Computed values

Formula & System & Functional & Remark & Calculated mean energy of the minority-spin impurity band in the gap (above the valence band edge) [eV] & Calculated bottom of the minority-spin impurity band in the gap (above the valence band edge) [eV] & Calculated top of the minority-spin impurity band in the gap (above the valence band edge) [eV] & Filling of the minority-spin impurity band in the gap [%] & Share on Mg of the minority-spin impurity band in the gap [%] & Share on Mg's neighbors of the minority-spin impurity band in the gap [%] \\
\hline
Si-site-doped SiGe (F-43m) with 7.3×10²⁰ Mg atoms per cm³ (3.12% of that sublattice) & ordered alloy supercell, periodic charge-neutral doping, pristine r2SCAN lattice constants, SOC not included & LAK on r2SCAN geometries & not checked against measurements; its carriers are neither clearly free nor bound; the valence band edge is ill-defined & 0.18 & 0.06 & 0.40 & 14 & 4 & 37 \\